Computed values

Formula	Symmetry	Theory	HSE06-calculated scattering efficiency S of the strongest Raman band above 50 cm⁻¹ [10⁻⁹ per cm and steradian]	HSE06 Raman efficiency summed over all non-longitudinal modes above 50 cm⁻¹ [10⁻⁹ per cm and steradian]	Area of the most intense Raman band as a percentage of the total spectral area (HSE06) [%]	Highest Γ-point phonon frequency without LO–TO splitting (HSE06) [1/cm]
orthorhombic ZrSnO$_4$	Cmmm, #65	HSE06	101.9	244.2	42	775